Simulation summary

When a defect pair of chlorine at the carbon position and vanadium at the silicon position in 4H-silicon carbide (#186) (4H polytype, charge +3, spin 1/2, on the quasi-cubic site of C and the quasi-cubic site of Si, about Cs symmetry, nucleus: C with 4 Si at 1.94 to 2.01 Å and 1 V at 2.22 Å, 2.22 Å from the atom with the most spin) is calculated with PBEsol on HSE06 geometries, the isotropic ¹³C hyperfine coupling a is -4.91 MHz, the axial ¹³C hyperfine coupling b (A∥ = a + 2b) is 2.76 MHz and the net spin on the atom (in its Voronoi cell) is 0.025 electrons. We ran DD-PBE0 on HSE06 geometries on cadmium at the titanium position (CdTi) in tetragonal strontium titanium oxide (#140) (charge -1, spin 1/2, about C1 symmetry, nucleus: O with 2 Ti at 1.89 to 2.06 Å and 2 Sr at 2.72 to 2.74 Å, 2.69 Å from the atom with the most spin) (remark: this charge is never the stable one; some of the distortion may be the host's own) and found that its isotropic ¹⁷O hyperfine coupling a is -8.01 MHz, its axial ¹⁷O hyperfine coupling b (A∥ = a + 2b) is -8.76 MHz and its net spin on the atom (in its Voronoi cell) is 0.052 electrons. We ran rev-vdW-DF2 on solid Ir2(cod)2Cl2 (molecular crystal, orthorhombic, Pbca, Z = 8) and found that its shortest intermolecular Ir-C contact is 3.83 Å. We ran HSE on substitutional B on the Zn site in sphalerite (ZnS) (remark: a charge may not be stable; this method missed its lab check on levels) and found that its zero phonon line (hole capture at charge 0) is 3.18 eV, its relaxation energy (hole capture at charge 0) is 1.05 eV, its mean phonon energy (hole capture at charge 0) is 25 meV, its lower bound on the Huang Rhys factor (hole capture at charge 0) is 42.2, its classical barrier to nonradiative capture (hole capture at charge 0) is 1.08 eV and its emission peak if radiative (hole capture at charge 0) is 2.13 eV. When pyridine adsorbed on Ge(100)-(2×1), with one SH and one H on each dimer, and every SH on the same side of the row (non-dissociative adsorption, θ = 0.78 nm⁻²) is calculated with r2SCAN+rVV10 (remark: at best metastable, as a reacted form is lower in r2SCAN+rVV10), the shortest hydrogen bond (S-H···N, from the surface's H to the acceptor) is 1.68 Å. We ran r2SCAN + T-matrix and Boltzmann transport on titanium at the zinc position (TiZn) in rhombohedral indium gallium zinc oxide (#160) (ordered host, 1×10²⁰ defects per cm³ in charge state +2, excluding free-carrier scattering) (remark: this method missed its lab check on dopants that give free carriers; the defect's scattering is probably a little low; the real, disordered material conducts heat much less well) and found that its mean phonon-defect scattering rate from the force-constant change alone (0.5 THz) is 0.011 ns⁻¹ and its mean phonon-defect scattering rate from the force-constant change alone (1.5 THz) is 2.2 ns⁻¹. When the reaction Sn (adatom) + Al (top layer) → Sn (top layer) + Al (adatom) (incorporation of an adatom) on bare AlAs(110) (in-plane supercell area of 1.36 nm²) is calculated with r2SCAN+rVV10, the mean length of the Sn atom's bonds to the host (as an adatom) is 3.00 Å and the mean length of the Sn atom's bonds to the host (in the top layer) is 2.79 Å. When interstitial Au in 3R-MoS2 (R3m) is calculated with HSE06 + a hydrogenic model with r2SCAN's band mass (remark: a lower state may be missing; spin-orbit coupling matters here, and is left out; less sure for a partly filled d or f shell; this method missed its lab check), the transition level above valence band (+1/0) is 1.22 eV and the transition level below conduction band (+1/0) is 0.08 eV. We ran HSE06 on r2SCAN geometries on an O atom (bonded to 3 In and 1 Zn; 2.81 Å from the defect) (the lower in coupling of 2 such) at an O vacancy with one H 4.1 Å away (charge +1; as H on metal; the missing O was bonded to 4 In; the metals nearest to the vacant site are In at 2.2 Å, In at 2.3 Å, In at 2.5 Å, In at 2.7 Å and Zn at 2.9 Å) in amorphous ternary oxide containing indium and zinc in a mole ratio of 5 to 1 (remark: such values missed their lab check; a learned potential made the glass; the sign means little, as η is near 1) and found that its quadrupole coupling C_Q of ¹⁷O is 2.53 MHz. We ran r2SCAN+rVV10 on the etch step H(g) → H (on the site's neighbour Si), with the surface's Si-Si parted (the first reaction of H• near the Si-Si back bond of (*Si)2(*SiH)SiH; biaxially strained by -2%) on silicon (100) surface in the 2×1 reconstruction with one hydrogen atom at each end of every dimer (simulation cell of 1.14 nm²) (remark: its k-points omit Γ, so the gap may be too wide) and found that its highest occupied level of the slab (before the step, relative to vacuum) is -5.05 eV and its lowest unoccupied level of the slab (before the step, relative to vacuum) is -3.39 eV. When an In atom (bonded to 5 O; 3.50 Å from the defect) at an O vacancy with one H 2.5 Å away (charge -1; as H on metal; the missing O was bonded to 2 In and 1 Ga; the metals nearest to the vacant site are In at 1.4 Å, Ga at 1.6 Å, In at 2.2 Å, In at 3.2 Å and In at 3.5 Å) in a-In–Ga–Zn–O with cation ratio In:Ga:Zn = 10:1:1 is calculated with r²SCAN (remark: such values missed their lab check, which had only other elements; a learned potential made the glass; metals trap two of the electrons, and in HSE06 such forms are almost never as stable as charge +1), the quadrupole coupling C_Q of ¹¹⁵In is -214 MHz and the field-gradient asymmetry η is 0.64. We ran r²SCAN on a defect pair of iron at the gallium position and tin at the gallium position (FeGa–SnGa) in monoclinic gallia (minimum-energy configuration at every charge state) (remark: not checked against measurements) and found that its relaxation volume (charge 0) is 10.8 Å³. We ran PBEsol + defect scattering theory on Cl on Si's site near Si on Ni's site in orthorhombic nickel monosilicide (#62) (remark: not checked against measurements; another form has nearly the same energy) and found that its residual resistivity in the dilute limit (averaged over directions) is 40.3 μΩ cm per at.%. We ran ωB97M-V/C-PCM//B3LYP-D4 on the In-O bond-breaking step in the wet etch of In(OH)2(H2O)-OSi(OH)3 (cluster model of In silicate) by aqueous H2O2 (O-O bond retained) (with 3 extra explicit water molecules and 1 M etchant, route where the new group first attaches to the metal) (remark: this method missed its lab check; includes the metal's uptake of water; the metal may hold too few waters; forms with a further bridge, which can be much lower, were left out) and found that its Gibbs energy of the reactant complex relative to the separated reactants (25 °C) is -43.6 kJ/mol, its Gibbs energy of the first transition state relative to the separated reactants (In-O forms, 25 °C) is -22.0 kJ/mol, its Gibbs energy of the first intermediate relative to the separated reactants (with the bond whole and a new group other than water on the metal, 25 °C) is -28.9 kJ/mol, its Gibbs energy of the second transition state relative to the separated reactants (2 H transfers, 25 °C) is -18.6 kJ/mol, its Gibbs energy of the second intermediate relative to the separated reactants (with the bond whole and a new group other than water on the metal, 25 °C) is -31.6 kJ/mol and its Gibbs energy of the third transition state relative to the separated reactants (2 H transfers, 25 °C) is -6.9 kJ/mol. When SiH2Cl2* → SiHCl2* + H* on NbSi2(10-12), Si-terminated, 7.8 CH3 nm⁻² precoverage (in-plane cell area 1.53 nm²) is calculated with r2SCAN+rVV10//rev-vdW-DF2 (remark: not checked against measurements; the surface itself rearranges; it may split as it lands; may include a further rebuilding of the surface), the reaction energy (each species adsorbed separately) is -0.38 eV. When a defect pair of gallium at the zirconium position and tantalum at the zirconium position (GaZr–TaZr) in monoclinic zirconium oxide (q = 0) is calculated with r²SCAN, the Bader charge of O (mean over 2 atoms 3.0 Å from the defect's centre) is -1.29 e, the Bader charge of Zr (one atom 3.1 Å from the defect's centre) is 2.67 e, the Bader charge of O (mean over 2 atoms 3.2 Å from the defect's centre) is -1.31 e, the Bader charge of O (one atom 3.8 Å from the defect's centre) is -1.33 e, the Bader charge of O (one atom 3.9 Å from the defect's centre) is -1.34 e and the Bader charge of Zr (one atom 4.4 Å from the defect's centre) is 2.67 e. When the reaction in water with reactants H3PO4 and Sn(OH)3(NHSnF3) and products SnF3(OP(O)(OH)2) and Sn(OH)3(NH2) (pure water as a continuum only, non-dissociated solutes at 1 mol/L) is calculated with PBE0-D3(BJ)/SMD//B3LYP-D4 (remark: checked against only a few measurements), the Gibbs energy of reaction at 25 °C is 13.0 kJ/mol. We ran HSE on an O vacancy with added NH near the interface of amorphous Al2O3 on ZnO(11-20) (0.5 Å into the a-Al2O3 from interface 1) (remark: one site in one model) and found that its net spin moment (charge state 0) is 0.00 μB. We ran BEEF-vdW on rev-vdW-DF2 geometries on an ordered monolayer of the thiol C6HF5S (R-SH → RS* + ½ H2, R = pentafluorophenyl) on bare Mo(110) (2.86 molecules per nm², 1 per cell) (remark: not checked against measurements; a packing with broken molecules is lower, so the layer may not last) and found that its reaction energy per molecule (from the uncoated surface and the gas, negative if favourable) is -2.30 eV. We ran ωB97X-D3(BJ) on the transition state of the gas-phase ligand exchange Ru(C2H5)Cp(CO)2 + BCl3 → RuCpCl(CO)2 + BCl2CH2CH3 (singlet pathway) and found that its Ru-C distance (breaking bond) is 3.08 Å, its Ru-C Mayer bond order (breaking bond) is 0.11, its B-Cl distance (breaking bond) is 1.92 Å, its B-Cl Mayer bond order (breaking bond) is 0.87, its Ru-Cl distance (forming bond) is 3.04 Å and its Ru-Cl Mayer bond order (forming bond) is 0.25. We ran r²SCAN on an O atom (bonded to 1 In and 3 Zn; 3.75 Å from the defect) at interstitial H (charge +1; as a hydroxyl; nearest metals Zn at 2.5 Å, Zn at 2.6 Å, Zn at 2.6 Å, In at 2.6 Å and In at 2.8 Å) in amorphous In-Zn oxide (In:Zn = 1:1) (remark: such values missed their lab check; a learned potential made the glass; the sign means little, as η is near 1) and found that its quadrupole coupling C_Q of ¹⁷O is -1.74 MHz and its field-gradient asymmetry η is 0.99. When a Zr atom (bonded to 4 Cl, and to 3 O of the surface) of intact adsorbed ZrCl4 on bare TiO2 anatase (101) surface (areal coverage of 0.86 per square nanometer) is calculated with HSE06 ΔSCF on r2SCAN+rVV10 geometries (remark: its lab check passed, but had no case like this; its calibration, in a metal, may not carry over; less sure for a transition metal in a compound), the core-level Zr 3d5/2 binding energy (from the vacuum level of the adsorbate-free surface, calibrated to one measured line) is 187.70 eV. We ran rev-vdW-DF2 on gaseous Fe(C9H10BN6)2 (C9H10BN6 has SMILES c1cnn([BH-](n2cccn2)n2cccn2)c1) (of the crystal in space group P21/c, Z = 4 (primitive cell)) and found that its dipole moment is 0.00 D and its mean Fe-N bond length is 1.938 Å. When C on N's site next to a vacancy of N in h-BN (P63/mmc) (at the measured lattice, charge +1, spin 1/2, about Cs symmetry, nucleus: N with 3 B at 1.41 to 1.49 Å, 2.5 Å from the atom with the most spin) is calculated with r2SCAN on HSE06 geometries (remark: in a test radical the isotropic part was over 25% off the all-electron value), the isotropic ¹⁴N hyperfine coupling a is 3.74 MHz and the axial ¹⁴N hyperfine coupling b (A∥ = a + 2b) is 3.31 MHz. When the conversion of adsorbed Rh(CH2CHCH2)(CO)2 and adsorbed oxygen into adsorbed Rh(CH2CHCH)(CO)2 and adsorbed OH on Rh(100) is calculated with r2SCAN+rVV10//rev-vdW-DF2 (remark: this method puts whole depositions too far uphill), the reaction energy (each species adsorbed separately) is -0.23 eV. When an F atom (bonded to B, and to Hf of the surface) of intact adsorbed BF3 on fluorinated (-111) face of monoclinic-phase HfO2 carrying 18.3 fluorine atoms per square nanometer (areal coverage of 0.76 per square nanometer) is calculated with r2SCAN ΔSCF on r2SCAN+rVV10 geometries (remark: not checked against measurements; the surface is metastable, as it has a lower form; a bond of the surface opens), the core-level F 1s binding-energy shift (relative to F bonded to B in gaseous BF3) is -1.42 eV, the initial-state part of the F 1s shift (relative to F bonded to B in gaseous BF3) is 0.76 eV and the final-state (screening) part of the F 1s shift (relative to F bonded to B in gaseous BF3) is -2.18 eV. When tin-doped Hf0.5Zr0.5O2 in the polar Pca2_1 phase, Sn on 6.25% of cation sites (epitaxially strained to the (111) plane of the polar phase at 0% biaxial strain, in its own lowest-energy orientation, single Hf15Zr15Sn2O64 SQS) is calculated with GGA-PBEsol (remark: not checked against measurements), the shortest edge of the pseudocubic cell is 5.031 Å, the middle edge of the pseudocubic cell is 5.057 Å and the longest edge of the pseudocubic cell is 5.250 Å. We ran r²SCAN on BP (F-43m) with Ge replacing 1.56% of the B atoms (6.7×10²⁰ cm⁻³) (periodic neutral impurities, r2SCAN lattice of the undoped host, spin-orbit coupling neglected) (remark: not checked against measurements) and found that its dopant scattering potential for electrons (rms matrix element times cell volume, between states 0.69 Å⁻¹ apart and 0.04 eV from the band edge) is 9 eV Å³. We ran rev-vdW-DF2 on CH2C(CH)CH2(ads) → CH2C(C)CH2(ads) + H(ads) on Al-terminated Ni2Al3(10-11) (remark: this method missed its lab check) and found that its activation barrier from the adsorbed reactant is 1.70 eV. We ran PBEsol on r2SCAN geometries on vacancy-mediated migration of yttrium in cubic AlOs (#221) (substituting for Os, as a complex with a vacant Os site) (remark: the same calculation in r2SCAN missed its lab check; an upper bound) and found that its activation energy of diffusion at a fixed vacancy concentration is 2.69 eV. We ran HSE on interstitial H near the interface of pseudomorphic In0.5Ga0.5As on InP(001) (7.0 Å into the InP from interface 1, bonded to 1 P at charge +1, bonded to 1 In at charge -1, Fermi level at the VBM of In0.5Ga0.5As, against H2 molecules) (remark: one site in one model; not checked against measurements) and found that its formation energy (charge 0) is 1.73 eV. When the band of the W-O stretch of O bonded to Mo and three W (mixed with the Mo-O stretch of O bonded to Mo and three W; the 2nd highest in wavenumber of 3 such; 2 modes per cell) at the reacting site after the step MoO2Cl* → MoO2* + Cl* (earlier: MoO2Cl2 dissociates at its bond to Cl) on uncovered (110) face of tungsten (in-plane cell area of 1.1 nm²) is calculated with GGA-PBEsol (remark: such values missed their lab check in r2SCAN+rVV10; other bonds also changed, which the equation doesn't show; the product may have lower forms), the harmonic wavenumber (intensity-weighted mean) is 397 cm-1.